Calculated properties

compound & space group & system & functional & principal ¹³C hyperfine value (smallest in size) [MHz] & principal ¹³C hyperfine value (middle in size) [MHz] & principal ¹³C hyperfine value (largest in size) [MHz] & core-polarization part of the isotropic ¹³C hyperfine coupling [MHz] \\
\hline
C & Fd-3m & pair made of a substitutional As dopant and a substitutional Be dopant, charge 0, spin 1/2, about C3v symmetry, nucleus: C with 3 C at 1.52 Å and 1 As at 1.80 Å, 1.8 Å from the atom with the most spin, mean of 3 alike & HSE & 4.27 & 4.56 & 12.9 & -2.17 \\